Simulation summary

compound	symmetry	functional	mean distance d_avg of the 10 nearest atoms from the Ti site [Å]
W3TiSi5	Cm, monoclinic	DFT-r2SCAN	2.679
PtTi3GeSi3	Pm, monoclinic	DFT-PBE	2.789
Ir2Ni6TiSi3	Pm, monoclinic	DFT-r2SCAN	2.530
PtPdTi2Ge4	Pm	DFT-PBE	2.791